Computed values

r2SCAN shifted to the HSE06 gap predicts that Tl4PuO5 [No. 87] has a long-wavelength index of refraction of 2.52, a high-frequency relative permittivity of 6.35, a refractive index at a wavelength of 589 nm of 2.69, a birefringence in the long-wavelength limit of 0.115, a refractive-index anisotropy at 589 nm of 0.177 and an optical absorption edge at 1 μm⁻¹ (direct transitions only) of 2.02 eV. r2SCAN+rVV10 shifted to the HSE06 gap predicts that Na2PaSe3 [C2/m] has a long-wavelength index of refraction of 2.23, a high-frequency relative permittivity of 4.99, a refractive index at a wavelength of 589 nm of 2.35, a birefringence in the long-wavelength limit of 0.105, a refractive-index anisotropy at 589 nm of 0.130 and an optical absorption edge at 1 μm⁻¹ (direct transitions only) of 2.32 eV.